{"formula": "P + Sb system (two neutral atoms in free space)", "case": "lowest electronic state found, classical scattering, repulsive part of the potential, vs. center-of-mass energy", "xc": "scalar-relativistic PBE0", "remark": "not checked against measurements; the basis may hold a barely bound electron too tightly", "σ_m at 3000 eV [Å²]": 0.615}
{"formula": "Ca + Rh system (two neutral atoms in free space)", "case": "lowest electronic state found, classical scattering, repulsive part of the potential, vs. center-of-mass energy", "xc": "scalar-relativistic ωB97M-V", "remark": "not checked against measurements", "σ_m at 100 eV [Å²]": 3.76, "σ_m at 300 eV [Å²]": 2.39, "σ_m at 1000 eV [Å²]": 1.33, "σ_m at 3000 eV [Å²]": 0.664}
{"formula": "Cl + Ar system (two neutral atoms in free space)", "case": "lowest electronic state found, classical scattering, repulsive part of the potential, vs. center-of-mass energy", "xc": "scalar-relativistic CCSD(T)", "remark": "not checked against measurements", "σ_m at 100 eV [Å²]": 3.45, "σ_m at 300 eV [Å²]": 1.99, "σ_m at 1000 eV [Å²]": 0.861}
{"formula": "Mn + Nb system (two neutral atoms in free space)", "case": "lowest electronic state found, classical scattering, repulsive part of the potential, vs. center-of-mass energy", "xc": "scalar-relativistic r2SCAN", "remark": "not checked against measurements", "σ_m at 100 eV [Å²]": 3.49, "σ_m at 300 eV [Å²]": 2.31, "σ_m at 1000 eV [Å²]": 1.34, "σ_m at 3000 eV [Å²]": 0.695}
{"formula": "C + Ir system (two neutral atoms in free space)", "case": "lowest electronic state found, classical scattering, repulsive part of the potential, vs. center-of-mass energy", "xc": "scalar-relativistic MP2", "remark": "not checked against measurements", "σ_m at 100 eV [Å²]": 2.52, "σ_m at 300 eV [Å²]": 1.59, "σ_m at 1000 eV [Å²]": 0.811, "σ_m at 3000 eV [Å²]": 0.381}
{"formula": "an isolated pair of neutral Ge and Se atoms", "case": "lowest electronic state found, classical scattering by the repulsive part of the potential, by centre-of-mass energy", "xc": "scalar-relativistic PBE0", "remark": "not checked against measurements", "σ_m at 100 eV [Å²]": 3.90, "σ_m at 300 eV [Å²]": 2.43, "σ_m at 1000 eV [Å²]": 1.37, "σ_m at 3000 eV [Å²]": 0.708}
{"formula": "As + Tc system (two neutral atoms in free space)", "case": "lowest electronic state found, classical scattering, repulsive part of the potential, vs. center-of-mass energy", "xc": "scalar-relativistic Hartree-Fock", "remark": "not checked against measurements", "σ_m at 100 eV [Å²]": 4.57, "σ_m at 300 eV [Å²]": 2.84, "σ_m at 1000 eV [Å²]": 1.51, "σ_m at 3000 eV [Å²]": 0.811}
{"formula": "P + Pt system (two neutral atoms in free space)", "case": "lowest electronic state found, classical scattering, repulsive part of the potential, vs. center-of-mass energy", "xc": "scalar-relativistic PBE0", "remark": "not checked against measurements", "σ_m at 100 eV [Å²]": 3.93, "σ_m at 300 eV [Å²]": 2.52, "σ_m at 1000 eV [Å²]": 1.35, "σ_m at 3000 eV [Å²]": 0.688}
{"formula": "Br + Au system (two neutral atoms in free space)", "case": "lowest electronic state found, classical scattering, repulsive part of the potential, vs. center-of-mass energy", "xc": "scalar-relativistic CCSD(T)", "remark": "not checked against measurements; less sure, as one determinant describes the pair poorly", "σ_m at 1000 eV [Å²]": 1.87, "σ_m at 3000 eV [Å²]": 1.03}
{"formula": "Fe + As system (two neutral atoms in free space)", "case": "lowest electronic state found, classical scattering, repulsive part of the potential, vs. center-of-mass energy", "xc": "scalar-relativistic MP2", "remark": "not checked against measurements; less sure, as one determinant describes the pair poorly", "σ_m at 100 eV [Å²]": 3.63, "σ_m at 300 eV [Å²]": 2.30, "σ_m at 1000 eV [Å²]": 1.21}
{"formula": "an isolated pair of neutral Ne atoms", "case": "lowest electronic state found, classical scattering by the repulsive part of the potential, by centre-of-mass energy", "xc": "scalar-relativistic CCSD(T)", "remark": "the same calculation in r2SCAN missed its lab check on noble gases' repulsion below 80 eV", "σ_m at 100 eV [Å²]": 2.05, "σ_m at 300 eV [Å²]": 0.956, "σ_m at 1000 eV [Å²]": 0.412, "σ_m at 3000 eV [Å²]": 0.158}
{"formula": "As + Hg system (two neutral atoms in free space)", "case": "lowest electronic state found, classical scattering, repulsive part of the potential, vs. center-of-mass energy", "xc": "scalar-relativistic CCSD(T)", "remark": "not checked against measurements", "σ_m at 100 eV [Å²]": 4.91, "σ_m at 300 eV [Å²]": 3.22, "σ_m at 1000 eV [Å²]": 1.83, "σ_m at 3000 eV [Å²]": 1.00}
{"formula": "Ge + Ba system (two neutral atoms in free space)", "case": "lowest electronic state found, classical scattering, repulsive part of the potential, vs. center-of-mass energy", "xc": "scalar-relativistic r2SCAN", "remark": "not checked against measurements", "σ_m at 100 eV [Å²]": 5.09, "σ_m at 300 eV [Å²]": 3.12, "σ_m at 1000 eV [Å²]": 1.72, "σ_m at 3000 eV [Å²]": 0.900}
{"formula": "Mn + Cd system (two neutral atoms in free space)", "case": "lowest electronic state found, classical scattering, repulsive part of the potential, vs. center-of-mass energy", "xc": "scalar-relativistic ωB97M-V", "remark": "not checked against measurements", "σ_m at 100 eV [Å²]": 4.37, "σ_m at 300 eV [Å²]": 2.61, "σ_m at 1000 eV [Å²]": 1.41, "σ_m at 3000 eV [Å²]": 0.753}
{"formula": "Zr + Tc system (two neutral atoms in free space)", "case": "lowest electronic state found, classical scattering, repulsive part of the potential, vs. center-of-mass energy", "xc": "scalar-relativistic ωB97M-V", "remark": "not checked against measurements", "σ_m at 100 eV [Å²]": 4.38, "σ_m at 300 eV [Å²]": 2.97, "σ_m at 1000 eV [Å²]": 1.72, "σ_m at 3000 eV [Å²]": 0.903}
{"formula": "O + As system (two neutral atoms in free space)", "case": "lowest electronic state found, classical scattering, repulsive part of the potential, vs. center-of-mass energy", "xc": "scalar-relativistic Hartree-Fock", "remark": "not checked against measurements", "σ_m at 100 eV [Å²]": 2.51, "σ_m at 300 eV [Å²]": 1.47, "σ_m at 1000 eV [Å²]": 0.681, "σ_m at 3000 eV [Å²]": 0.305}
{"formula": "Ni + Nb system (two neutral atoms in free space)", "case": "lowest electronic state found, classical scattering, repulsive part of the potential, vs. center-of-mass energy", "xc": "scalar-relativistic LDA", "remark": "not checked against measurements", "σ_m at 100 eV [Å²]": 3.62, "σ_m at 300 eV [Å²]": 2.36, "σ_m at 1000 eV [Å²]": 1.36, "σ_m at 3000 eV [Å²]": 0.727}
{"formula": "Ti + Pb system (two neutral atoms in free space)", "case": "lowest electronic state found, classical scattering, repulsive part of the potential, vs. center-of-mass energy", "xc": "scalar-relativistic PBE0", "remark": "not checked against measurements", "σ_m at 100 eV [Å²]": 4.95, "σ_m at 300 eV [Å²]": 3.02, "σ_m at 1000 eV [Å²]": 1.63, "σ_m at 3000 eV [Å²]": 0.869}
{"formula": "Cs + Ta system (two neutral atoms in free space)", "case": "lowest electronic state found, classical scattering, repulsive part of the potential, vs. center-of-mass energy", "xc": "scalar-relativistic r2SCAN", "remark": "not checked against measurements", "σ_m at 100 eV [Å²]": 5.95, "σ_m at 300 eV [Å²]": 3.79, "σ_m at 1000 eV [Å²]": 2.15, "σ_m at 3000 eV [Å²]": 1.20}
{"formula": "an isolated pair of neutral Cl and Co atoms", "case": "lowest electronic state found, classical scattering by the repulsive part of the potential, by centre-of-mass energy", "xc": "scalar-relativistic LDA", "remark": "not checked against measurements", "σ_m at 100 eV [Å²]": 2.86, "σ_m at 300 eV [Å²]": 1.75, "σ_m at 1000 eV [Å²]": 0.929, "σ_m at 3000 eV [Å²]": 0.439}
{"formula": "Sb + Os system (two neutral atoms in free space)", "case": "lowest electronic state found, classical scattering, repulsive part of the potential, vs. center-of-mass energy", "xc": "scalar-relativistic MP2", "remark": "not checked against measurements", "σ_m at 100 eV [Å²]": 5.60, "σ_m at 300 eV [Å²]": 3.70}
{"formula": "Se + Ir system (two neutral atoms in free space)", "case": "lowest electronic state found, classical scattering, repulsive part of the potential, vs. center-of-mass energy", "xc": "scalar-relativistic Hartree-Fock", "remark": "not checked against measurements", "σ_m at 100 eV [Å²]": 4.81, "σ_m at 300 eV [Å²]": 3.16, "σ_m at 1000 eV [Å²]": 1.78, "σ_m at 3000 eV [Å²]": 0.991}
{"formula": "an isolated pair of neutral Ca and As atoms", "case": "lowest electronic state found, classical scattering by the repulsive part of the potential, by centre-of-mass energy", "xc": "scalar-relativistic r2SCAN", "remark": "not checked against measurements", "σ_m at 100 eV [Å²]": 3.91, "σ_m at 300 eV [Å²]": 2.30, "σ_m at 1000 eV [Å²]": 1.12, "σ_m at 3000 eV [Å²]": 0.556}
{"formula": "Sr + Au system (two neutral atoms in free space)", "case": "lowest electronic state found, classical scattering, repulsive part of the potential, vs. center-of-mass energy", "xc": "scalar-relativistic Hartree-Fock", "remark": "not checked against measurements", "σ_m at 100 eV [Å²]": 5.26, "σ_m at 300 eV [Å²]": 3.40, "σ_m at 1000 eV [Å²]": 1.97, "σ_m at 3000 eV [Å²]": 1.08}